2H-AlN, scandium incorporated on the aluminum sublattice adjacent to scandium incorporated on the aluminum sublattice, charge state 0
functional: r2SCAN
remark: such values missed their lab check, which had only other elements
initial-state chemical shift of the Al 2p binding energy with respect to the defect-free host, averaged over 2 atoms located 2.7 Å from the center of the defect: -0.11 eV
initial-state ΔBE(Al 2p) vs. defect-free crystal (single atom at r = 3.8 Å from defect center): 0.16 eV
initial-state ΔBE(Al 2p) vs. defect-free crystal (single atom at r = 4.1 Å from defect center): -0.08 eV
initial-state chemical shift of the Al 2p binding energy with respect to the defect-free host, averaged over 2 atoms located 4.4 Å from the center of the defect: 0.01 eV
initial-state ΔBE(Al 2p) vs. defect-free crystal (single atom at r = 6.2 Å from defect center): 0.24 eV